With ωB97M-V//ωB97X-D3(BJ), we obtain for the gas-phase dissociation Zr(vinyl)(NMe2)3⁻ → Zr(vinyl)(NMe2)2 + NMe2⁻ (remark: not checked against measurements; the ion is at best metastable) a dissociation energy at 0 K of 3.19 eV.

With ωB97X-D3(BJ), we obtain for GeH₂(NH₂)₂ + NH₃ → GeH(NH₂)₃ + H₂ (gas-phase protonolysis) a d(Ge–N) of the new bond in the first product of 1.83 Å, a Mayer bond order of the new Ge-N bond in the first product of 1.08, a net atomic charge of Ge in the first product by Hirshfeld partitioning of 0.47 e, a newly formed H–H bond length in the second product of 0.76 Å and a Mayer bond order of the new H-H bond in the second product of 1.00.

Calculations on a surface Ga atom (bonded to 3 N, and to O of the adsorbate; 0.1 Å below the adsorbate-free surface's top heavy atom) beside intact adsorbed Mo(CO)6 on bare GaN(10-10) surface (adsorbed at an areal density of 1.01/nm²) with r2SCAN on r2SCAN+rVV10 geometries yield a ground-state Bader charge of Ga of 1.65 e and a Bader charge of Ga with the core hole (hole charge included) of 1.95 e.

Calculations on an O atom (bonded to 3 In at 2.01 to 2.05 Å) in indium gallium oxide (amorphous, 3 In per 1 Ga) (sample 5, generated by quenching, no defect introduced) with HSE06 on r2SCAN geometries (remark: such values missed their lab check; a learned potential made the glass) yield a ¹⁷O quadrupolar coupling constant C_Q of 5.33 MHz.

With RPBE on r2SCAN geometries, we obtain for Os_Si in nickel silicide NiSi (space group Pnma) (remark: not checked against measurements) a solution energy of Os relative to bulk Os and bulk Si of 2.96 eV.

With HISS, we obtain for an O vacancy with 2 F atoms added near the interface between amorphous Al₂O₃ and β-Ga₂O₃(-201) (depth in a-Al₂O₃ = 0.7 Å, relative to interface 2) (remark: one site in one model; a lower structure may be missing; includes a wider rearrangement of the stack; not checked against measurements) a passivation reaction energy (negative if exothermic) exchanging atoms with F2 molecules (Fermi level at mid-gap of β-Ga2O3) of -6.53 eV and a passivation reaction energy (negative if exothermic) from 2 HF, releasing H2 (Fermi level at mid-gap of β-Ga2O3) of -0.45 eV.

With r2SCAN ΔSCF on r2SCAN+rVV10 geometries, we obtain for an N atom (bonded to 3 H, and to Ge of the surface) of intact adsorbed NH3 on clean (100) surface of germanium with p(2×2) ordering of buckled dimers (adsorbed at an areal density of 0.78/nm²) (remark: not checked against measurements) a N 1s CLS relative to N coordinated to 3 H in an isolated NH₃ molecule of 0.65 eV, an initial-state contribution to the nitrogen 1s chemical shift from nitrogen with 3 bonded hydrogen neighbours in NH₃ vapour of 3.63 eV and a screening contribution to the N 1s binding energy shift with respect to N bound to 3 H atoms in gaseous NH₃ of -2.98 eV.

With binary-encounter-Bethe (BEB) theory on G0W0 levels//ωB97X-D3(BJ), we obtain for gaseous Ru(dmbd)(CO)3 (name: tricarbonyl(2,3-dimethylbutadiene)ruthenium) (remark: not checked against measurements) a total electron impact ionisation cross-section at 10 eV of 0.680 Å², a total electron impact ionisation cross-section at 12 eV of 2.06 Å², a total electron impact ionisation cross-section at 15 eV of 4.59 Å², a total electron impact ionisation cross-section at 20 eV of 11.0 Å², a total electron impact ionisation cross-section at 30 eV of 20.8 Å² and a total electron impact ionisation cross-section at 50 eV of 29.0 Å².

With GGA-PBEsol, we obtain for an ordered alloy with Bi substituting for 1 of 8 N atoms in aluminum nitride AlN (space group P6₃mc) (wurtzite phase, neutral Al₈N₇Bi cell with P3m1 symmetry, under uniaxial tensile stress in the [0001] direction) a true stress at 1% tensile strain of 2.98 GPa, a true stress at 2.5% tensile strain of 7.25 GPa, a true stress at 5% tensile strain of 13.6 GPa, a true stress at 7.5% tensile strain of 18.5 GPa, a true stress at 8.8% tensile strain of 19.8 GPa and a true stress at 9.4% tensile strain of 20.3 GPa.

Calculations on the gas-phase ligand exchange Pt(CH3)3Cp + Si2H6 → PtH(CH3)2Cp + CH3SiH2SiH3 with r2SCAN-D4 on a saddle from the learned potential OrbMol-v2 (remark: not checked against measurements; DFT didn't confirm this saddle) yield a singlet TS electronic energy with respect to the isolated reactants of 137.1 kJ mol⁻¹.

Calculations on a Ga atom (bonded to 4 O; 3.05 Å from the defect) at an O vacancy (charge 0; the missing O was bonded to 1 Ga and 3 Zn; nearest metals Zn at 1.5 Å, Ga at 2.2 Å, Zn at 2.4 Å, Zn at 2.6 Å and Ga at 3.1 Å) in amorphous 1:3:6 indium-gallium-zinc oxide with r²SCAN (remark: such values missed their lab check; a learned potential made the glass; it may ionize in a larger cell) yield a quadrupole interaction constant C_Q of the ⁷¹Ga nucleus of -16.0 MHz and a η (EFG) of 0.83.

With PBEsol on HSE06 geometries, we obtain for the (v_Y + N_O) complex in cubic Y₂O₃ (charge 0, spin 1, on the Y site with 6 O at a mean 2.28 Å, about C1 symmetry, nucleus: Y with 5 O at 2.18 to 2.31 Å and 1 N at 2.75 Å, 2.75 Å from the atom with the most spin) (remark: the isotropic part lacks core polarization) an A_iso(⁸⁹Y) of -5.90 MHz and an anisotropic ⁸⁹Y hyperfine parameter b (A∥ = a + 2b) of -1.13 MHz.